First-principles data

r2SCAN+rVV10 run on bilayer of α-In2Se3-type In2S3 (fourfold side down) on α-In2Se3-type In2S3 (fourfold side up) in AcBbA AbBcA stacking, at 4 GPa vertical pressure, sites listed from the bottom up, capitals for anions (remark: not checked against measurements; a layer's own planes slip at some shifts, so it may keep its form only by symmetry) finished: energy (enthalpy) relative to AcBbA BcCaB stacking = 322.71 meV per unit cell, interlayer spacing between the facing atomic planes = 3.300 Å